OH-terminated amorphous SiO<sub>2</sub> (4.1 OH nm⁻²), band of the O-H stretch of OH bonded to Si (2 modes per cell) at the reacting site before the step O-H* + Si(nPr)Cl3 → O-Si(nPr)Cl2* + HCl, 1.5 nm² cell by r2SCAN+rVV10 (remark: one small patch, and a learned potential made the glass) => average length of the bonds undergoing the stretching vibration 0.959 Å, Cartesian IFC between the bonded atoms in the bond direction 50.8 eV/Å²
hydroxylated m-HfO<sub>2</sub>(001) with 7.6 bridging OH/nm², band of the antisymmetric Hf-O stretch of O bonded to three Hf (mixed with the skeletal bend at Hf bonded to seven O; the 3rd highest in wavenumber of 3 such; one mode per cell) at the reacting site after the step O-H* + HfCl4 → O-HfCl3* + HCl, 1.1 nm² cell by r2SCAN+rVV10 (remark: the product may have lower forms) => average length of the bonds undergoing the stretching vibration 2.089 Å, Cartesian IFC between the bonded atoms in the bond direction 6.3 eV/Å²